crystal, theory, result
Pm-3n W(100) on P4/nmm BiOF(001), r²SCAN+rVV10, minimum interfacial distance 2.11 Å; dipole-induced potential shift at the interface 1.11 eV
Sb2Te3(0001) covered by ZrB12(100), r²SCAN+rVV10, minimum interfacial distance 2.31 Å; dipole-induced potential shift at the interface -0.358 eV
Na4OI2(001) covered by Tl(10-11), r²SCAN+rVV10, minimum interfacial distance 3.71 Å; dipole-induced potential shift at the interface 0.415 eV
SnO(001) covered by CuAl(001), r²SCAN+rVV10, minimum interfacial distance 2.49 Å; dipole-induced potential shift at the interface 0.612 eV
CaTa4O11(11-22) covered by Li(100), r²SCAN+rVV10, minimum interfacial distance 1.80 Å; dipole-induced potential shift at the interface -0.918 eV
ZrTe(10-11) covered by Al(100), r²SCAN+rVV10, minimum interfacial distance 2.76 Å; ΔΦ (Al relative to ZrTe) 1.06 eV
BaTiF6(11-20) covered by TaAs2(20-1), r²SCAN+rVV10, minimum interfacial distance 2.38 Å; dipole-induced potential shift at the interface 0.408 eV
PtO2(010) covered by YZn(110), r²SCAN+rVV10, minimum interfacial distance 1.91 Å; dipole-induced potential shift at the interface -3.76 eV
P6/mmm NdGa2(10-12) on C2/m BiSe2(100), r²SCAN+rVV10, minimum interfacial distance 2.45 Å; dipole-induced potential shift at the interface -1.94 eV
In2Se3(10-10) covered by Pd2B(110), r²SCAN+rVV10, minimum interfacial distance 2.57 Å; dipole-induced potential shift at the interface -0.799 eV
I4/mcm Cr5B3(112) on R-3m Sb2Te3(0001), r²SCAN+rVV10, minimum interfacial distance 2.51 Å; dipole-induced potential shift at the interface 0.412 eV
Mg2PN3(100) covered by Hf2S(0001), r²SCAN+rVV10, minimum interfacial distance 2.20 Å; dipole-induced potential shift at the interface 2.83 eV
"Pm-3m NiAl(110) on Fm-3m Li2Te(110), fit 3", r²SCAN+rVV10, minimum interfacial distance 2.55 Å; dipole-induced potential shift at the interface 1.41 eV
Im-3m Li(110) on F-43m ZnTe(110), r²SCAN+rVV10, minimum interfacial distance 2.57 Å; dipole-induced potential shift at the interface -0.938 eV
CdTe(110) covered by Ta2AlC(0001), r²SCAN+rVV10, minimum interfacial distance 2.74 Å; dipole-induced potential shift at the interface 1.17 eV
cubic ZnS(110) covered by MoSi2(001), r²SCAN+rVV10, minimum interfacial distance 2.28 Å; dipole-induced potential shift at the interface -0.145 eV
hexagonal Si3N4(10-10) covered by Ho(10-11), r²SCAN+rVV10, minimum interfacial distance 2.24 Å; dipole-induced potential shift at the interface -1.49 eV
Ba2NF(10-14) covered by Au(100), r²SCAN+rVV10, minimum interfacial distance 2.18 Å; dipole-induced potential shift at the interface 3.07 eV
"Bi2TeO5(100) covered by Al(110), coincidence cell 2", r²SCAN+rVV10, minimum interfacial distance 1.82 Å; dipole-induced potential shift at the interface 0.695 eV
Cu2CdSiS4(010) covered by Nb3Te(111), r²SCAN+rVV10, minimum interfacial distance 2.38 Å; dipole-induced potential shift at the interface -1.08 eV
c-BN(110) covered by Ta3Al2C(110), r²SCAN+rVV10, minimum interfacial distance 1.87 Å; dipole-induced potential shift at the interface -0.888 eV
"Mg4Nb2O9(0001) covered by TaO2(101), coincidence cell 2", r²SCAN+rVV10, minimum interfacial distance 1.96 Å; dipole-induced potential shift at the interface 1.06 eV
Zr3GeO8(101) covered by Au(111), r²SCAN+rVV10, minimum interfacial distance 2.32 Å; dipole-induced potential shift at the interface 0.649 eV
Ba3As14(001) covered by HfC(100), r²SCAN+rVV10, minimum interfacial distance 1.94 Å; dipole-induced potential shift at the interface -0.390 eV